Relaxed structures from a DFT study of the Cd vacancy at the Te core of the 30° Shockley partial in CdTe (F-43m)

They can include metastable forms and reference structures, such as a clean host or a free molecule. Learned potentials proposed many of the starting structures, and made any amorphous part.

The defect in the dipole's cell (Cd287Te288, charge +3, net moment 1 μB), relaxed in r2SCAN:
575
Lattice="24.8616 -22.7179 1.0841 23.4425 22.7179 -1.3517 0 0 18.5481" pbc="T T T"
Cd 33.177 11.867 -0.663
Cd 17.098 11.756 -0.551
Te 19.811 7.048 -0.488
Te 27.884 7.084 -0.452
Cd 30.54 8.058 -0.526
Te 22.487 10.838 -0.484
Te 30.522 10.891 -0.545
Cd 25.165 11.795 -0.485
Te 17.134 14.613 -0.546
Te 25.195 14.638 -0.458
Cd 19.826 15.549 -0.464
Cd 27.867 15.602 -0.508
Cd 27.953 4.251 -0.359
Cd 22.496 7.997 -0.447
Te 19.895 18.4 -0.378
Te 27.947 18.445 -0.423
Cd 22.586 19.363 -0.353
Te 30.876 -0.508 -0.121
Cd 25.497 0.464 -0.144
Cd 33.49 0.514 -0.128
Te 20.377 -4.272 0.133
Te 28.437 -4.266 0.073
Cd 23.046 -3.318 0.054
Cd 31.117 -3.346 0.11
Te 36.633 -4.214 0.203
Cd 36.613 -7.096 0.321
Cd 15.06 -3.51 0.34
Te 17.773 -8.032 0.36
Cd 12.385 -7.07 0.6
Cd 39.343 -3.39 0.614
Te 9.728 -8.017 0.742
Te 12.358 -4.217 0.722
Cd 7.187 -3.343 0.81
Te 39.603 -0.512 0.926
Te 47.609 -0.511 0.883
Cd 44.955 0.453 0.935
Te 7.265 -0.487 1.103
Cd 4.589 0.492 1.127
Te 4.887 3.321 1.327
Cd 7.575 4.295 1.335
Cd 39.959 4.375 1.334
Te 7.654 7.127 1.435
Te 39.934 7.181 1.419
Cd 10.366 7.999 1.543
Cd 37.244 0.76 1.574
Te 13.135 3.251 1.638
Te 37.256 3.515 1.643
Cd 34.533 8.129 1.633
Te 34.529 10.949 1.648
Cd 13.081 11.794 1.638
Te 15.773 7.055 1.736
Cd 15.82 4.214 1.82
Te 31.896 7.116 1.79
Cd 18.462 7.994 1.824
Te 18.457 10.839 1.777
Te 26.505 10.854 1.835
Cd 21.143 11.779 1.832
Cd 29.171 11.817 1.782
Te 29.179 14.653 1.816
Te 21.25 3.286 1.936
Cd 31.93 4.291 1.872
Te 23.854 7.065 1.879
Cd 26.527 8.018 1.866
Te 21.175 14.624 1.852
Cd 23.857 15.579 1.865
Te 23.934 18.421 1.949
Cd 26.617 19.392 1.914
Te 29.3 3.289 1.968
Cd 23.93 4.229 1.969
Te 18.744 -0.486 2.132
Cd 21.435 0.456 2.132
Te 26.842 -0.494 2.188
Te 34.879 -0.503 2.198
Cd 13.438 0.478 2.176
Cd 29.501 0.463 2.173
Te 24.382 -4.259 2.385
Te 32.512 -4.265 2.439
Cd 19.036 -3.307 2.431
Cd 27.059 -3.326 2.374
Te 21.725 -19.437 2.526
Cd 24.402 -18.455 2.455
Te 24.481 -15.621 2.538
Cd 27.159 -14.661 2.508
Te 27.192 -11.823 2.528
Cd 29.873 -10.882 2.54
Te 29.869 -8.037 2.494
Cd 24.471 -7.097 2.49
Cd 32.555 -7.123 2.544
Cd 35.203 -3.371 2.487
Cd 19.177 -14.614 2.638
Te 35.256 -11.863 2.612
Cd 21.833 -10.868 2.582
Te 21.793 -8.033 2.558
Te 19.148 -11.789 2.688
Te 37.959 -8.057 2.655
Cd 16.437 -7.143 2.699
Te 16.396 -4.305 2.667
Cd 13.764 -10.846 2.847
Te 13.745 -8.015 2.896
Cd 40.657 -7.159 2.855
Te 40.711 -4.294 2.932
Cd 43.425 -3.374 3.027
Cd 8.4 -7.105 3.086
Cd 11.055 -3.272 3.121
Te 8.417 -4.269 3.173
Te 43.606 -0.526 3.243
Cd 40.993 0.506 3.25
Te 3.304 -0.483 3.448
Te 11.102 -0.463 3.433
Cd 8.517 0.639 3.41
Cd 0.638 0.471 3.476
Te 41.19 3.311 3.633
Te 8.932 3.415 3.677
Cd 38.588 8.121 3.744
Cd 11.682 4.266 3.865
Te 11.705 7.1 3.893
Te 35.902 7.217 3.94
Cd 35.857 4.418 3.973
Te 14.422 10.846 3.976
Cd 33.173 11.848 3.983
Cd 14.413 7.99 4.05
Cd 30.535 8.045 4.113
Te 30.516 10.876 4.094
Cd 17.111 11.775 4.093
Te 17.142 14.629 4.094
Cd 27.853 15.601 4.146
Te 17.233 3.301 4.155
Te 33.285 3.321 4.195
Te 19.826 7.08 4.157
Te 27.878 7.074 4.187
Cd 22.511 8.011 4.196
Te 22.488 10.849 4.156
Cd 25.165 11.798 4.157
Te 25.183 14.638 4.185
Cd 19.835 15.557 4.173
Te 27.912 18.441 4.239
Te 25.285 3.285 4.302
Cd 27.946 4.241 4.28
Cd 19.918 4.25 4.251
Te 19.903 18.406 4.257
Cd 22.596 19.367 4.273
Te 14.914 -0.484 4.498
Te 22.783 -0.484 4.48
Te 30.875 -0.513 4.495
Cd 17.55 0.506 4.522
Cd 25.461 0.456 4.483
Cd 33.487 0.514 4.499
Cd 28.408 -18.443 4.737
Te 28.437 -4.269 4.693
Cd 31.117 -3.351 4.741
Cd 23.027 -3.311 4.693
Te 25.725 -19.414 4.764
Cd 20.434 -18.45 4.849
Te 28.496 -15.606 4.822
Cd 25.85 -10.884 4.846
Te 25.827 -8.044 4.802
Cd 28.506 -7.111 4.805
Te 20.352 -4.249 4.766
Te 36.636 -4.211 4.843
Te 20.481 -15.62 4.936
Cd 23.161 -14.666 4.861
Cd 31.181 -14.657 4.85
Te 23.172 -11.831 4.886
Te 31.224 -11.813 4.861
Cd 33.918 -10.896 4.926
Te 33.929 -8.036 4.873
Cd 20.439 -7.088 4.868
Cd 15 -3.281 4.934
Cd 17.804 -10.856 5.016
Te 17.765 -8.022 5.032
Cd 36.616 -7.093 4.959
Te 15.121 -11.775 5.151
Cd 12.413 -7.136 5.252
Cd 39.345 -3.386 5.253
Te 9.735 -8.042 5.389
Te 12.401 -4.304 5.359
Cd 7.13 -3.288 5.515
Te 47.609 -0.507 5.518
Te 39.602 -0.508 5.563
Cd 44.956 0.46 5.57
Te 7.288 -0.45 5.716
Cd 4.626 0.503 5.781
Cd 12.547 0.469 5.792
Te 4.874 3.334 5.975
Cd 7.562 4.296 6.012
Cd 39.954 4.366 5.966
Te 39.93 7.172 6.044
Te 7.655 7.131 6.095
Cd 37.236 0.753 6.207
Te 13.007 3.265 6.186
Cd 10.353 8.038 6.211
Te 37.251 3.51 6.277
Cd 34.537 8.119 6.271
Te 34.538 10.936 6.289
Cd 13.082 11.809 6.286
Cd 15.743 4.126 6.413
Te 15.746 6.992 6.379
Te 31.898 7.11 6.427
Te 18.444 10.815 6.418
Cd 29.172 11.816 6.418
Cd 31.934 4.287 6.507
Te 23.856 7.064 6.521
Cd 18.429 7.962 6.468
Cd 26.527 8.018 6.505
Te 26.504 10.854 6.474
Cd 21.127 11.764 6.473
Te 21.162 14.612 6.493
Te 29.184 14.652 6.456
Cd 23.842 15.57 6.508
Te 21.26 3.282 6.586
Te 29.305 3.287 6.603
Cd 23.938 4.229 6.618
Te 23.906 18.413 6.593
Cd 26.579 19.392 6.564
Te 26.867 -0.499 6.788
Te 34.868 -0.506 6.831
Cd 21.463 0.455 6.817
Cd 29.521 0.462 6.794
Te 18.782 -0.494 6.893
Te 24.401 -4.269 6.997
Cd 27.073 -3.33 7
Cd 24.405 -18.454 7.088
Cd 27.163 -14.662 7.145
Te 29.866 -8.037 7.131
Cd 24.478 -7.106 7.115
Te 32.506 -4.269 7.076
Cd 35.197 -3.373 7.123
Cd 19.018 -3.327 7.093
Te 21.724 -19.429 7.16
Te 24.482 -15.619 7.174
Te 27.191 -11.822 7.165
Cd 21.843 -10.881 7.205
Cd 29.874 -10.883 7.179
Te 21.804 -8.049 7.165
Cd 32.554 -7.129 7.187
Cd 19.183 -14.651 7.263
Te 19.166 -11.829 7.297
Te 35.252 -11.831 7.266
Te 37.962 -8.043 7.298
Cd 16.407 -7.044 7.34
Te 16.326 -4.198 7.295
Cd 13.78 -10.87 7.492
Cd 40.661 -7.151 7.495
Te 13.761 -8.043 7.558
Te 40.717 -4.287 7.57
Cd 8.403 -7.093 7.717
Cd 43.433 -3.371 7.663
Cd 11.13 -3.344 7.721
Te 8.449 -4.259 7.816
Te 43.607 -0.522 7.878
Cd 40.992 0.507 7.888
Cd 8.648 0.498 8.035
Te 3.294 -0.485 8.076
Te 11.302 -0.517 8.097
Cd 0.635 0.474 8.113
Te 8.922 3.322 8.316
Te 41.189 3.313 8.27
Cd 38.59 8.087 8.38
Cd 11.636 4.227 8.491
Te 11.696 7.069 8.533
Cd 35.855 4.406 8.611
Te 35.899 7.205 8.581
Te 14.417 10.827 8.613
Cd 33.175 11.838 8.616
Cd 14.401 7.968 8.685
Cd 30.541 8.044 8.75
Te 30.516 10.874 8.731
Cd 17.103 11.766 8.731
Te 17.137 14.621 8.733
Te 17.159 3.21 8.781
Te 33.282 3.315 8.834
Te 19.799 7.033 8.793
Te 27.884 7.079 8.824
Cd 22.482 7.987 8.831
Te 22.475 10.829 8.793
Cd 25.151 11.786 8.793
Te 25.176 14.627 8.822
Cd 19.829 15.552 8.814
Cd 27.847 15.592 8.781
Te 25.306 3.29 8.941
Cd 19.852 4.192 8.877
Cd 27.963 4.25 8.918
Te 19.897 18.402 8.899
Te 27.903 18.431 8.868
Cd 22.589 19.364 8.924
Te 22.904 -0.499 9.091
Te 30.868 -0.512 9.134
Cd 25.558 0.465 9.105
Cd 33.482 0.509 9.137
Te 28.431 -4.267 9.332
Cd 23.069 -3.328 9.315
Cd 17.596 0.456 9.303
Te 25.717 -19.411 9.405
Cd 28.399 -18.439 9.383
Te 25.821 -8.043 9.44
Cd 28.5 -7.111 9.442
Te 20.414 -4.304 9.361
Cd 31.112 -3.35 9.378
Cd 20.435 -18.451 9.489
Te 28.494 -15.601 9.465
Cd 23.158 -14.664 9.497
Cd 31.179 -14.65 9.502
Te 23.165 -11.828 9.525
Te 31.221 -11.808 9.507
Cd 25.845 -10.883 9.483
Te 33.927 -8.04 9.521
Cd 20.465 -7.137 9.493
Te 36.633 -4.21 9.48
Te 20.478 -15.621 9.579
Cd 17.818 -10.915 9.616
Cd 33.919 -10.902 9.594
Te 17.796 -8.089 9.588
Cd 36.612 -7.092 9.602
Te 15.13 -11.813 9.789
Cd 15.098 -3.517 9.759
Cd 12.405 -7.15 9.896
Cd 39.344 -3.388 9.89
Te 9.73 -8.055 10.021
Te 12.41 -4.328 10.022
Cd 7.123 -3.304 10.148
Te 39.602 -0.51 10.201
Te 47.605 -0.509 10.155
Cd 44.953 0.457 10.209
Te 7.291 -0.47 10.332
Te 15.107 -0.701 10.387
Cd 4.636 0.502 10.389
Cd 12.429 0.438 10.555
Te 4.877 3.328 10.613
Cd 7.576 4.267 10.637
Cd 39.956 4.365 10.607
Te 7.66 7.104 10.732
Te 39.93 7.17 10.692
Cd 37.237 0.75 10.847
Te 13.002 3.228 10.802
Te 37.253 3.507 10.917
Cd 10.375 7.965 10.884
Cd 34.532 8.107 10.911
Te 34.524 10.924 10.931
Cd 13.073 11.788 10.922
Te 15.739 6.967 11.01
Cd 15.745 4.097 11.074
Cd 31.936 4.284 11.149
Te 31.893 7.107 11.069
Cd 18.417 7.95 11.1
Cd 26.532 8.024 11.14
Te 18.441 10.803 11.053
Te 26.503 10.858 11.111
Cd 21.124 11.758 11.111
Cd 29.171 11.816 11.053
Te 21.164 14.607 11.131
Te 29.181 14.649 11.093
Cd 23.845 15.568 11.146
Te 21.273 3.296 11.209
Te 29.307 3.287 11.245
Cd 23.947 4.25 11.244
Te 23.858 7.079 11.155
Te 23.919 18.412 11.235
Cd 26.599 19.386 11.204
Cd 21.703 0.502 11.438
Cd 29.525 0.461 11.444
Te 19.095 -0.555 11.476
Te 26.871 -0.493 11.457
Te 34.867 -0.505 11.469
Cd 27.072 -3.326 11.643
Cd 24.402 -18.453 11.731
Te 24.4 -4.267 11.65
Te 32.503 -4.266 11.714
Cd 19.138 -3.381 11.705
Te 21.722 -19.432 11.801
Te 24.476 -15.618 11.813
Cd 27.157 -14.661 11.786
Te 27.184 -11.821 11.804
Cd 21.834 -10.884 11.849
Cd 29.866 -10.881 11.821
Te 21.801 -8.05 11.82
Te 29.86 -8.035 11.77
Cd 24.476 -7.104 11.757
Cd 32.548 -7.125 11.827
Cd 35.195 -3.373 11.761
Cd 19.179 -14.638 11.906
Te 35.256 -11.887 11.917
Te 19.152 -11.816 11.948
Te 37.955 -8.062 11.935
Te 16.563 -4.515 11.923
Cd 16.491 -7.329 11.974
Cd 13.773 -10.926 12.126
Cd 40.653 -7.162 12.133
Te 13.778 -8.104 12.174
Te 40.709 -4.297 12.208
Cd 8.403 -7.107 12.346
Cd 43.422 -3.376 12.302
Cd 11.049 -3.228 12.289
Te 8.425 -4.279 12.452
Te 43.605 -0.527 12.517
Cd 40.991 0.505 12.527
Cd 8.664 0.476 12.634
Te 3.296 -0.487 12.691
Cd 0.633 0.472 12.746
Te 11.248 -0.513 12.916
Te 41.188 3.31 12.911
Te 8.921 3.302 12.954
Cd 38.59 8.095 13.028
Te 14.982 -0.634 13.213
Cd 11.678 4.049 13.188
Te 11.717 6.937 13.199
Te 35.901 7.205 13.22
Te 14.41 10.799 13.248
Cd 35.859 4.406 13.25
Cd 14.389 7.937 13.316
Cd 33.176 11.855 13.26
Te 17.194 3.2 13.405
Te 19.806 7.042 13.424
Cd 30.542 8.055 13.391
Te 22.481 10.836 13.432
Te 30.52 10.887 13.369
Cd 17.095 11.747 13.366
Cd 25.158 11.791 13.434
Te 17.132 14.605 13.368
Cd 19.823 15.544 13.449
Cd 27.857 15.594 13.423
Te 33.286 3.317 13.475
Cd 19.861 4.204 13.506
Te 27.885 7.087 13.462
Cd 22.488 7.995 13.471
Te 25.186 14.633 13.462
Te 19.893 18.395 13.533
Te 27.921 18.436 13.521
Te 25.303 3.294 13.575
Cd 27.96 4.256 13.555
Cd 22.583 19.362 13.555
Cd 17.595 0.375 13.667
Te 22.909 -0.492 13.807
Te 30.874 -0.509 13.781
Cd 25.563 0.472 13.786
Cd 33.488 0.511 13.779
Te 25.721 -19.414 14.044
Cd 28.405 -18.445 14.021
Te 28.432 -4.264 13.974
Cd 23.081 -3.325 13.978
Cd 31.113 -3.347 14.017
Cd 20.431 -18.449 14.126
Te 28.491 -15.608 14.102
Cd 23.153 -14.664 14.136
Cd 31.179 -14.666 14.129
Te 31.218 -11.82 14.141
Cd 25.84 -10.881 14.121
Te 25.819 -8.041 14.082
Cd 28.497 -7.106 14.08
Te 20.423 -4.291 14.064
Te 36.629 -4.215 14.116
Cd 15.141 -3.369 14.066
Te 20.474 -15.619 14.218
Te 23.162 -11.828 14.167
Cd 33.916 -10.912 14.22
Te 33.924 -8.049 14.153
Cd 20.475 -7.123 14.15
Cd 36.607 -7.098 14.235
Cd 17.826 -10.935 14.303
Te 17.82 -8.111 14.325
Te 15.127 -11.804 14.447
Cd 12.442 -7.204 14.511
Te 12.507 -4.365 14.463
Cd 39.34 -3.39 14.527
Te 9.747 -8.031 14.657
Cd 7.15 -3.343 14.813
Te 39.602 -0.512 14.839
Te 47.606 -0.511 14.789
Cd 44.953 0.459 14.844
Te 7.262 -0.479 14.943
Cd 4.591 0.493 15.017
Cd 39.956 4.364 15.247
Te 4.886 3.319 15.256
Cd 7.585 4.273 15.258
Te 39.932 7.169 15.333
Te 7.661 7.105 15.367
Cd 37.239 0.751 15.489
Te 13.069 2.943 15.484
Cd 10.383 7.958 15.488
Cd 34.539 8.124 15.547
Te 37.254 3.507 15.557
Te 15.733 6.936 15.638
Te 34.539 10.943 15.565
Cd 13.073 11.786 15.55
Cd 15.708 4.059 15.673
Te 31.901 7.117 15.704
Cd 18.413 7.933 15.733
Te 18.435 10.79 15.689
Te 26.531 10.88 15.746
Cd 21.117 11.753 15.747
Cd 29.198 11.867 15.691
Te 29.252 14.712 15.723
Te 21.255 3.289 15.842
Cd 31.937 4.293 15.785
Te 23.864 7.074 15.789
Cd 26.536 8.04 15.777
Te 21.16 14.603 15.767
Cd 23.84 15.565 15.782
Cd 26.579 19.39 15.839
Te 29.308 3.293 15.881
Cd 23.936 4.238 15.879
Te 23.908 18.41 15.868
Te 18.825 -0.529 16.062
Te 26.883 -0.494 16.118
Te 34.869 -0.505 16.111
Cd 21.492 0.471 16.069
Cd 29.535 0.469 16.092
Te 13.021 -0.6 16.207
Te 24.412 -4.269 16.306
Cd 27.083 -3.327 16.291
Te 21.719 -19.43 16.438
Cd 24.398 -18.452 16.364
Cd 27.152 -14.659 16.418
Te 27.181 -11.819 16.44
Cd 29.862 -10.879 16.448
Te 29.859 -8.033 16.404
Cd 24.483 -7.106 16.406
Te 32.503 -4.265 16.351
Cd 19.043 -3.358 16.356
Cd 35.195 -3.373 16.398
Te 24.472 -15.617 16.45
Te 35.258 -11.897 16.54
Cd 21.842 -10.88 16.495
Te 21.809 -8.048 16.475
Cd 32.547 -7.123 16.456
Te 16.363 -4.263 16.49
Cd 19.185 -14.653 16.557
Te 19.169 -11.832 16.616
Te 37.956 -8.065 16.567
Cd 16.434 -7.1 16.586
Cd 13.781 -10.868 16.777
Te 13.767 -8.036 16.849
Cd 40.653 -7.163 16.765
Te 40.711 -4.298 16.843
Cd 11.441 -3.232 16.804
Cd 43.424 -3.376 16.937
Cd 8.474 -6.978 16.977
Te 8.669 -4.119 17.055
Te 43.608 -0.528 17.153
Cd 40.995 0.505 17.164
Te 3.288 -0.485 17.34
Cd 8.082 0.729 17.299
Cd 0.625 0.473 17.384
Te 41.19 3.311 17.549
Te 8.995 3.334 17.586
Cd 11.831 4.078 17.736
Cd 38.592 8.109 17.662
Te 11.719 6.946 17.813
Cd 35.857 4.416 17.887
Te 35.904 7.215 17.856
Cd 14.396 7.947 17.935
Te 14.412 10.808 17.878
Te 17.171 3.276 18.049
Te 33.286 3.32 18.111
Cd 19.877 4.21 18.147
Te 25.293 3.291 18.209
Cd 17.461 0.489 18.299
Te 14.723 -0.652 18.445
Te 22.829 -0.49 18.4
Te 25.716 -19.414 18.676
Cd 28.396 -18.442 18.652
Te 28.488 -15.606 18.732
Te 25.824 -8.042 18.728
Cd 28.503 -7.109 18.722
Cd 20.434 -18.45 18.769
Cd 23.157 -14.661 18.777
Cd 31.168 -14.648 18.752
Te 23.167 -11.826 18.812
Te 31.218 -11.808 18.768
Cd 25.845 -10.881 18.763
Cd 33.916 -10.9 18.836
Te 33.927 -8.041 18.781
Cd 20.453 -7.109 18.786
Te 20.48 -15.621 18.87
Cd 17.811 -10.864 18.918
Te 15.13 -11.788 19.08
